crystal & symmetry & system & method & remark & result \\
\hline
zinc-blende InP & F-43m & Si on In's site next to a vacancy of In, charge -1, spin 1/2, about C1 symmetry, nucleus: In with 4 P at 2.55 to 2.57 Å, 2.56 Å from the atom with the most spin & DD-PBE0 on HSE06 geometries & - & N↑ − N↓ in the atom's Voronoi cell 0.005 electrons \\
zinc-blende SiC & - & B-C pair ($\mathrm{B_{Si}}$–$\mathrm{C_{Si}}$), 3C polytype, charge 0, spin 1/2, about Cs symmetry, nucleus: Si with 4 C at 1.87 to 1.91 Å, 1.91 Å from the atom with the most spin, mean of 2 alike & r²SCAN on HSE06 geometries & - & N↑ − N↓ in the atom's Voronoi cell 0.004 electrons \\
monoclinic HfO$_{2}$ & - & Ba-Ta pair ($\mathrm{Ba_{Hf}}$–$\mathrm{Ta_{Hf}}$), charge -2, spin 1/2, about C1 symmetry, nucleus: Hf with 7 O at 2.04 to 2.24 Å, 4.02 Å from the atom with the most spin & DD-PBE0 on HSE06 geometries & - & N↑ − N↓ in the atom's Voronoi cell 0.004 electrons \\
monoclinic ZrO2 & P21/c & Sc on Zr's site next to Ta on Zr's site, charge +1, spin 1/2, about C1 symmetry, nucleus: Ta with 7 O at 1.94 to 2.22 Å, part of the defect, 4.83 Å from the atom with the most spin & r²SCAN on HSE06 geometries & - & N↑ − N↓ in the atom's Voronoi cell 0.000 electrons \\
diamond cubic Si & Fd$\bar{3}$m & Zn-Ni pair ($\mathrm{Zn_{Si}}$–$\mathrm{Ni_{i}}$), charge 0, spin 1, about C3v symmetry, nucleus: Ni with 1 Zn at 2.30 Å and 6 Si at 2.48 to 2.59 Å, part of the defect and with the most spin & HSE06 hybrid DFT & the ground state is unsure & N↑ − N↓ in the atom's Voronoi cell 0.867 electrons; integrated s spin density inside the atomic PAW sphere -0.001 electrons; l = 1 component of the spin population in the atom's PAW sphere 0.007 electrons; N$_{d}$↑ − N$_{d}$↓ in the atom's PAW sphere 0.865 electrons \\
wurtzite AlN & P6$_{3}$mc & Hf-Zn pair ($\mathrm{Hf_{Al}}$–$\mathrm{Zn_{Al}}$), charge +1, spin 1/2, about Cs symmetry, nucleus: Hf with 5 N at 2.02 to 2.94 Å, part of the defect, 4.98 Å from the atom with the most spin & r²SCAN on HSE06 geometries & - & N↑ − N↓ in the atom's Voronoi cell 0.003 electrons \\
HfZrO$_{4}$ & Pc & F-Y pair ($\mathrm{F_{O}}$–$\mathrm{Y_{Hf}}$), polar orthorhombic phase, Hf and Zr in alternate (001) planes, charge +1, spin 1/2, on the O site with 2 Hf and 1 Zr at a mean 2.11 Å, about C1 symmetry, nucleus: Zr with 7 O at 2.09 to 2.26 Å, 2.12 Å from the atom with the most spin & HSE06 hybrid DFT & a lower, rearranged state exists & N↑ − N↓ in the atom's Voronoi cell -0.010 electrons; integrated s spin density inside the atomic PAW sphere -0.002 electrons; l = 1 component of the spin population in the atom's PAW sphere -0.001 electrons; N$_{d}$↑ − N$_{d}$↓ in the atom's PAW sphere -0.008 electrons \\
α-Al2O3 & R-3c & Ni on Al's site, charge -2, spin 1/2, about C1 symmetry, nucleus: Ni with 4 O at 1.97 to 2.24 Å, part of the defect and with the most spin & DD-PBE0 on HSE06 geometries & - & N↑ − N↓ in the atom's Voronoi cell 0.952 electrons \\
diamond-cubic Ge & - & N-O pair ($\mathrm{N_{Ge}}$–$\mathrm{O_{i}}$), at the measured lattice, charge 0, spin 1/2, about C1 symmetry, nucleus: Ge with 4 Ge at 2.45 Å, 4.03 Å from the atom with the most spin, the lower in isotropic coupling's size of 2 such & DD-PBE0 on HSE06 geometries & - & N↑ − N↓ in the atom's Voronoi cell 0.037 electrons \\
hafnon (HfSiO$_{4}$) & - & P-vacancy pair ($\mathrm{P_{Si}}$–$\mathrm{Vac_{Hf}}$), charge 0, spin 1/2, about C1 symmetry, nucleus: Hf with 8 O at 1.97 to 2.36 Å, 2.36 Å from the atom with the most spin & HSE06 hybrid DFT & this charge is never the stable one & N↑ − N↓ in the atom's Voronoi cell -0.009 electrons; l = 1 component of the spin population in the atom's PAW sphere -0.001 electrons; N$_{d}$↑ − N$_{d}$↓ in the atom's PAW sphere -0.008 electrons \\
zinc-blende SiGe & F-43m & Ag on Si's site, an ordered alloy, charge +1, spin 1, about Cs symmetry, nucleus: Ge with 3 Si at 2.37 to 2.40 Å and 1 Ag at 2.53 Å, 4.16 Å from the atom with the most spin, mean of 2 alike & DD-PBE0 on HSE06 geometries & - & N↑ − N↓ in the atom's Voronoi cell 0.213 electrons \\
hexagonal La$_{2}$O$_{3}$ & P$\bar{3}$m1 & O-O pair ($\mathrm{O_{i}}$–$\mathrm{O_{i}}$), charge -1, spin 1/2, about C1 symmetry, nucleus: La with 7 O at 2.32 to 2.78 Å, 4.81 Å from the atom with the most spin & HSE06 hybrid DFT & this charge is never the stable one & N↑ − N↓ in the atom's Voronoi cell 0.007 electrons; integrated s spin density inside the atomic PAW sphere 0.001 electrons; l = 1 component of the spin population in the atom's PAW sphere 0.003 electrons; N$_{d}$↑ − N$_{d}$↓ in the atom's PAW sphere 0.002 electrons; f-orbital spin population in the atom's PAW sphere 0.001 electrons \\
wurtzite GaN & P6$_{3}$mc & Cd-Zn pair ($\mathrm{Cd_{Ga}}$–$\mathrm{Zn_{Ga}}$), charge 0, spin 1, about C1 symmetry, nucleus: Ga with 4 N at 1.93 to 1.95 Å, 1.93 Å from the atom with the most spin, mean of 2 alike & DD-PBE0 on HSE06 geometries & - & N↑ − N↓ in the atom's Voronoi cell -0.003 electrons \\
cubic Y2O3 & Ia-3 & Hf on Y's site next to N on O's site, charge -1, spin 1/2, on the Y site with 6 O at a mean 2.28 Å, about C1 symmetry, nucleus: Y with 6 O at 2.24 to 2.36 Å, 3.8 Å from the atom with the most spin & HSE06 hybrid DFT & - & N↑ − N↓ in the atom's Voronoi cell 0.144 electrons; integrated s spin density inside the atomic PAW sphere 0.007 electrons; l = 1 component of the spin population in the atom's PAW sphere 0.024 electrons; N$_{d}$↑ − N$_{d}$↓ in the atom's PAW sphere 0.065 electrons; f-orbital spin population in the atom's PAW sphere 0.004 electrons \\
β-Si3N4 & P63/m & Si on N's site next to Ti on Si's site, charge 0, spin 1/2, on the N site with 3 Si at a mean 1.73 Å, about Cs symmetry, nucleus: Si with 4 N at 1.71 to 1.75 Å, 3.48 Å from the atom with the most spin, mean of 2 alike & r²SCAN on HSE06 geometries & - & N↑ − N↓ in the atom's Voronoi cell 0.003 electrons \\
diamond (C) & - & Ge-C pair ($\mathrm{Ge_{C}}$–$\mathrm{C_{i}}$), charge +1, spin 1/2, about C1 symmetry, nucleus: C with 4 C at 1.52 to 1.56 Å, 2.28 Å from the atom with the most spin & r²SCAN on HSE06 geometries & - & N↑ − N↓ in the atom's Voronoi cell 0.017 electrons \\
zinc-blende GaP & - & N-S pair ($\mathrm{N_{P}}$–$\mathrm{S_{P}}$), charge 0, spin 1/2, about Cs symmetry, nucleus: Ga with 3 P at 2.34 to 2.35 Å and 1 S at 2.40 Å, 4.31 Å from the atom with the most spin & DD-PBE0 on HSE06 geometries & this charge is never the stable one & N↑ − N↓ in the atom's Voronoi cell 0.036 electrons \\
zircon-type ZrSiO$_{4}$ & - & F-vacancy pair ($\mathrm{F_{O}}$–$\mathrm{Vac_{Si}}$), charge 0, spin 1/2, about Cs symmetry, nucleus: Si with 4 O at 1.62 to 1.64 Å, 3.38 Å from the atom with the most spin & r²SCAN on HSE06 geometries & - & N↑ − N↓ in the atom's Voronoi cell 0.000 electrons \\